Crystal; Symmetry; System; Functional; Remark; Result
bare wurtzite ZnO(10-10); -; etch step SF4(g) → F (on 2 Zn) + SF3 (on 1 O) (SF4 breaking its S-F bond), 1.34 nm² cell; rev-vdW-DF2//r2SCAN+rVV10; "not checked against measurements; a barrierless path may exist; the path starts from an adduct; the saddle covers only a later part of the step"; "activation energy Ea with respect to the adsorbed reactant state 0.10 eV; E(TS) − E(separated reactants) -1.22 eV"
hexagonal GaN; -; In-for-Ga substitution complexed with a Zn-for-Ga substitution, charge 0, spin 1/2, about Cs symmetry, nucleus: Ga with 4 N at 1.93 to 1.96 Å, 5.04 Å from the atom with the most spin, mean of 2 alike; HSE06; the isotropic part lacks core polarization; "⁶⁹Ga isotropic hyperfine coupling -16.3 MHz; b(⁶⁹Ga) (axial hf term, A∥ = a + 2b) 2.30 MHz"
4H-SiC; -; Si on the C site complexed with a C-site vacancy, both on k sites of C, spin moment 1 μB in charge state -1 and 0 μB in charge state -2; DD-r2SCAN; "the same atoms are lower as another defect; it has rearranged away from the named sites; the carrier changes its orbital on the way; one vibration describes it poorly; from an extrapolated curve; such barriers missed their lab check, and real ones can be far lower"; hole capture barrier Eb (classical, CCD, initial charge state q = -2) 1.69 eV
Ru; P63/mmc; Ar at a vacancy trap site, Ar coordinated by 12 Ru, vacancy formation energy included, referenced to Ar gas; PBEsol on rescaled r2SCAN geometries; not checked against measurements; "solution energy without ZPE correction 8.63 eV; impurity solution energy after r2SCAN zero-point correction 8.65 eV"
β-Ga2O3(010) hydroxylated to 5.8 terminal OH and 5.8 bridging OH per nm²; -; etch step *Ga + *OH + HF(g) + H2O(g) → *Ga-F + H2O(g) + H2O(g) (HF turning OH into H2O, with H2O as the proton's relay), simulation cell of 1.37 nm²; r2SCAN+rVV10; -; "E_HOMO (slab, before reaction, vs. vacuum) -6.92 eV; position of the slab's lowest empty level prior to reaction, with the vacuum level set to zero -3.52 eV; vacuum-referenced energy of the slab's highest occupied state after reaction and desorption of any volatile product -7.18 eV; lowest unoccupied orbital energy ε_LUMO of the slab relative to E_vac (post-step, any volatile product removed) -3.88 eV"
TaB2; P6/mmm; Fe diffusing by the vacancy mechanism, substitutional on the Ta site, paired with V_Ta; PBEsol on r2SCAN geometries; "the same calculation in r2SCAN missed its lab check; an upper bound"; Q at fixed vacancy concentration 5.16 eV
bare cubic TaN(100), distorted; -; C atom (bonded to F and 2 C, and to Ta of the surface) of intact adsorbed hexafluorobutadiene, coverage 0.65 per nm²; r2SCAN ΔSCF on r2SCAN+rVV10 geometries; "its lab check passed, but had no case like this; the thin slab distorts; the surface is metastable, as it has a lower form; the slab is probably too thin, so it may be 0.4 eV off; at best metastable, as a reacted form is lower"; C 1s binding energy (referenced to the Fermi level, calibrated to one measured line) 286.89 eV
VN; P-6m2; Y impurity, Δμi ≤ 0 and vacancy E_f ≥ 0 as the only bounds on the rich limits, no limits from other compounds; optB86b-vdW on r2SCAN geometries; "the same calculation in r2SCAN missed its lab check; a structure wasn't relaxed in its final electronic state; this route is in doubt"; "activation energy for V-vacancy-mediated diffusion at equilibrium under V-rich conditions, referenced to the most stable site 6.32 eV; equilibrium activation energy Q for diffusion via V vacancies in the N-rich limit, measured from its lowest-energy site 3.59 eV"
second intermediate in the aqueous cleavage of the Ge-Ge bond of Ge(OH)3-GeH3 (a cluster model of germanium) by HF2⁻; -; "3 further explicit waters, etchant at 1 mol/L, associative path; at this point: with the bond broken and a new group on the center"; B3LYP-D4/C-PCM; -; angle of the new bond relative to the bond to the leaving group 152 °
bare CoSi2(111), ending in a Si-Co-Si trilayer; -; ordered monolayer of the phosphonic acid C8H19O3P (R-PO(OH)2 → RPO3H* + ½ H2, R = octyl), 3.28 molecules per square nanometre, with 2 in the computational cell; r2SCAN+rVV10 on rev-vdW-DF2 geometries; not checked against measurements; Φ_bare 5.34 eV
GaAlAs2 (P-4m2) doped with cadmium to 6.8×10²⁰ cm⁻³ (6.25% of the gallium sites); -; ordered alloy, periodic dopants in charge state q = 0, undoped lattice parameters from r2SCAN, w/o SOC; r²SCAN; not checked against measurements; "distance of EF below the VB edge 0.178 eV; EC − EF 1.591 eV"
splitting of surface-bound SiH2I2 into adsorbed SiH2I and one iodine adatom on the silicon-terminated (10-12) face of TaSi2 precovered with 7.9 bromine atoms per square nanometer; -; in-plane cell area 1.53 nm²; r2SCAN+rVV10//rev-vdW-DF2; "the same calculation in rev-vdW-DF2 missed its lab check on clean surfaces' barriers; the surface itself rearranges; an adsorbed state may be short-lived; it may split as it lands; the layer has a lower arrangement that the search missed; the layer rearranges into a higher form than its reference, and a lower one may exist; may include a further rebuilding of the surface; only an estimate, as no saddle converged"; ETS − EIS, with the adsorbed reactant as initial state 2.84 eV
amorphous 1:3:2 indium-gallium-zinc oxide; -; "O atom (bonded to 2 Ga and 2 Zn; to 2 Ga and 1 Zn without the defect; 3.07 Å from the defect) at an O vacancy holding one H (charge +1; as H on metal; the missing O was bonded to 2 Ga and 1 Zn; nearest metals Ga at 1.8 Å, Zn at 2.0 Å, Ga at 2.8 Å, Zn at 3.3 Å and Ga at 3.5 Å)"; HSE06 on r2SCAN geometries; "such values missed their lab check; a learned potential made the glass; includes a lasting rearrangement of the glass"; nuclear quadrupole coupling constant C_Q of ¹⁷O -3.25 MHz
monoclinic HfO2; -; Nb-for-Hf substitution complexed with an interstitial N atom, charge +1, spin 1/2, about C1 symmetry, nucleus: O with 2 Hf at 2.06 Å and 1 Nb at 2.10 Å, 2.6 Å from the atom with the most spin; HSE06; this charge is never the stable one; "isotropic hyperfine parameter a for ¹⁷O -7.66 MHz; ¹⁷O anisotropic HFCC A_aniso (A∥ = A_iso + 2A_aniso) -4.65 MHz; CQ(¹⁷O) -1.63 MHz; η 0.85; N↑ − N↓ in the atom's Voronoi cell 0.025 electrons; spin-up minus spin-down s occupation in the atom's PAW sphere 0.001 electrons"
rutile (TiO2); -; Ir-for-Ti substitution, μ_tot(q = +3) = 2 μB, μ_tot(q = +2) = 3 μB; HISS; "the spin is unsure; the carrier changes its orbital on the way; depends on the cell's size; the host also self-traps holes; from an extrapolated curve; such barriers missed their lab check, and real ones can be far lower"; hole capture barrier Eb (classical, CCD, initial charge state q = +2) 0.03 eV
amorphous Ga-Zn oxide (Ga:Zn = 1:5); -; "Zn atom (bonded to 4 O; 3.26 Å from the defect) at an O vacancy holding two H (charge 0; as two H on metals; the missing O was bonded to 4 Zn; nearest metals Zn at 1.6 Å, Zn at 2.1 Å, Zn at 2.1 Å, Zn at 2.7 Å and Zn at 3.5 Å)"; HSE06 on r2SCAN geometries; "such values missed their lab check; a learned potential made the glass; includes a lasting rearrangement of the glass; the sign means little, as η is near 1"; zinc-67 quadrupolar coupling C_Q -13.0 MHz
amorphous SiO2 slab carrying 4.1 F atoms per nm² of surface; -; "etch step (*O)SiF3 + COF2(g) → *OCOF + SiF4(g) (COF2 breaking the last Si-O back bond; once the site has reacted with 2 HF), initial d(Si-F) = 1.56, 1.57, 1.57 Å and d(Si-O) = 1.60 Å at the reacting Si, 1.60 Å bond broken, cell area 1.45 nm²"; r2SCAN+rVV10; "one patch of a glass that a learned potential made; one site of one small amorphous model; the surface is metastable, as it has a lower form; charges from the smooth valence density"; "Bader charge of the reacting O atom at the transition state -1.43 e; Bader charge of the reacting Si atom at the transition state 3.30 e; Bader charge of the reacting C atom at the transition state 2.26 e; Bader charge of the reacting F atom at the transition state -0.67 e"
β-Si3N4; P63/m; Mg-for-Si substitution complexed with Si on the N site, minimum-energy configuration at every charge state; r²SCAN; "the supercell may bias an open shell's anisotropy; not checked against measurements"; "biaxial strain coefficient of the formation energy, (001) plane, tensile strain positive, charge state q = 0 -356 meV/%; strain sensitivity of the defect formation energy under [100] uniaxial tensile stress, signed minimum over orientations (q = 0) -174 meV/%; rate of change of the formation energy with uniaxial-stress tensile strain along [100], q = 0, highest value over orientations -65 meV/%"
indium gallium oxide (amorphous, 1 In per 2 Ga); -; "Ga atom (bonded to 4 O; 3.16 Å from the defect) at interstitial H (charge -1; as H on metal; nearest metals In at 1.8 Å, In at 2.0 Å, Ga at 2.7 Å, Ga at 2.9 Å and Ga at 3.0 Å)"; HSE06 on r2SCAN geometries; "such values missed their lab check; a learned potential made the glass; usually not the lowest form at this charge"; ⁷¹Ga quadrupolar coupling constant C_Q 14.3 MHz
amorphous 1:2:1 indium-gallium-zinc oxide; -; "Zn atom (bonded to 5 O; to 4 O without the defect; 3.82 Å from the defect) at an O vacancy holding two H (charge 0; as two H on metals; the missing O was bonded to 2 In, 1 Ga and 1 Zn; nearest metals Zn at 2.1 Å, In at 2.2 Å, Ga at 2.3 Å, In at 2.4 Å and In at 3.3 Å)"; r²SCAN; "not checked against measurements; a learned potential made the glass; with the core hole its sign may differ"; "initial-state ΔBE(Zn 1s) vs. the Zn mean in the defect-free film 0.48 eV; ΔEB(Zn 1s, initial state) with respect to the same site in the defect-free cell -0.09 eV"
dissociation of adsorbed CH3N into CH2N* and H* on Al-terminated NiAl(100); -; -; harmonic transition-state theory on optB88-vdW//rev-vdW-DF2; the same calculation in rev-vdW-DF2 missed its lab check on barriers; "200 °C forward rate constant, log10(k/s⁻¹) 9.7; 300 °C forward rate constant, log10(k/s⁻¹) 10.2; 400 °C forward rate constant, log10(k/s⁻¹) 10.6; log₁₀(k_−1/s⁻¹), reverse step, per site with θ = 1 for each reacting adsorbate, T = 300 °C 8.6"
initially bare tetragonal SrTiO3(001), TiO2-ended, after replacing 0.8 O per nm² by 2 F each; -; 1.21 nm² cell; r2SCAN+rVV10; -; "vacuum-referenced VBM of the slab's upper half -6.17 eV; lowest empty level of the top half of the slab, measured from vacuum -4.22 eV"
O_2Ge≡Si• near the interface of SiO2 on Ge(001); -; 1.1 Å into the amorphous SiO2 from interface 2, total charge 0, reaction: Si• + H2 → Si-H + H; HSE06; "one path at one site in one model; the dangling bond's spin starts on another atom; the bonds that change differ from those named; the released atom ends up bonded, not free; this method missed its lab check"; "forward energy barrier 1.61 eV; reverse activation energy 1.42 eV; reaction energy, ΔE 0.19 eV"
aqueous Si(OH)F2-OSiH3 + HF reaction (Si–O cleavage, SiO2 cluster model); -; cluster-continuum, 1 added explicit waters, etchant at 1 M, addition–elimination via an adduct; DLPNO-CCSD(T)/CBS//B3LYP-D4 plus ωB97M-V/SMD solvation; "this method missed its lab check; a structure keeps a stray imaginary mode"; ΔG(isolated reactants → Si–O cleavage TS4) at 25 °C 30.4 kJ/mol
GaAs; F-43m; interstitial Li at the Ga core of the 30° Shockley partial, Burgers vector 1/6⟨112⟩, line along ⟨110⟩, glide plane (111), core structure: glide set, with its core atoms paired along the line, one defect per 16.0 Å of line; HSE06 on r2SCAN geometries; "the same calculation in r2SCAN missed its lab check in Si; includes the potential of a charged line, which depends on the cell"; "binding energy to the dislocation (positive = attractive) at a Fermi level 0.42 eV above the VBM 0.70 eV; binding energy to the dislocation (positive = attractive) at a Fermi level 1.27 eV above the VBM 0.70 eV"
pristine Cu2O (111) facet; -; "C atom (in C5H8N2; bonded to 3 H and N; one of 2 alike) of reacted 1,3-dimethylimidazol-2-ylidene (turned into C5H8N2O (with O from the slab, with no bond to the surface)), coverage 0.81 × 10¹⁴ cm⁻²"; r2SCAN ΔSCF on r2SCAN+rVV10 geometries; "its lab check passed, but had no case like this; another termination may be more stable; the surface is metastable, as it has a lower form; includes a rearrangement of the slab; other products may be lower"; C 1s core ionization energy (relative to the vacuum level of the surface with no adsorbate, calibrated using one experimental peak) 291.74 eV
gaseous SnMe3(dmae); -; name: (2-dimethylaminoethoxo)trimethyltin; binary-encounter-Bethe (BEB) theory on Hartree-Fock orbitals with an ωB97M-V threshold; this method missed its lab check; σ_max (total electron-impact ionization) 26.5 Å²
wurtzite AlN; -; Na-for-Al substitution, charge -1, spin 1/2, about Cs symmetry, nucleus: Al with 4 N at 1.87 to 1.91 Å, 1.91 Å from the atom with the most spin; HSE06; the isotropic part lacks core polarization; "smallest-magnitude principal value of the ²⁷Al hyperfine tensor -21.9 MHz; intermediate-magnitude principal value of the ²⁷Al hyperfine tensor -24.7 MHz; principal ²⁷Al hyperfine coupling of largest magnitude -25.5 MHz"
polar orthorhombic (Pca21) ZrO2 with Y on 6.25% of the cation sites and W on 3.12% of the cation sites; -; stress-free, one quasi-random Zr29Y2WO64 cell, single domain, axis 1 the long one and 3 along the polarization as counted from fluorite; PBEsol; not checked against measurements; "elastic constant C11 344 GPa; elastic constant C22 362 GPa; elastic constant C33 352 GPa; elastic constant C23 122 GPa; elastic constant C13 107 GPa; elastic constant C12 137 GPa"
Ta2AlC; P63/mmc; interstitial B atom, B on the C site with the host atom pushed off it, p(B2H6) = p(H2) = 1 bar, assuming no compound formation; PBEsol on rescaled r2SCAN geometries; "not checked against measurements; the lowest interstitial has a host atom off its site, which may take a high barrier to reach; in the undisturbed crystal it would dissolve less, bind to vacancies more strongly and perhaps move faster"; "log10 of the equilibrium concentration of dissolved B in atoms per host atom at 100 °C -9.1; log10 of the equilibrium concentration of dissolved B in atoms per host atom at 400 °C -2.8"
splitting of surface-bound Ta(CH3)3Cl2 into adsorbed Ta(CH3)3Cl and one chlorine adatom on the aluminum-terminated (110) face of Al3Ta precovered with 17.9 tantalum atoms per square nanometer; -; in-plane cell area 1.4 nm²; harmonic transition-state theory on optB88-vdW//rev-vdW-DF2; "the same calculation in rev-vdW-DF2 missed its lab check on clean surfaces' barriers; it may split as it lands; may be too fast, as any rise to the separated fragments isn't counted"; "200 °C forward rate constant, log10(k/s⁻¹) 10.0; 300 °C forward rate constant, log10(k/s⁻¹) 10.4; 400 °C forward rate constant, log10(k/s⁻¹) 10.8"
GaSb (F-43m) with Te on 3.12% of the Sb sites (5.5×10²⁰ cm⁻³); -; periodic array of neutral dopants, at the undoped r2SCAN+rVV10 lattice, no spin-orbit coupling; TASK on r2SCAN geometries; not checked against measurements; "VBM shift upon doping, with host-core alignment -0.072 eV; spectral weight PKm(k) of the valence band edge state 99 %; percentage contribution of tellurium to the valence band maximum (VBM) 1.7 %; ΔE_CBM (doped minus undoped, host cores aligned) -0.072 eV; retained spectral weight at the conduction band minimum (CBM) 99 %; percentage contribution of tellurium to the conduction band minimum (CBM) 2.6 %"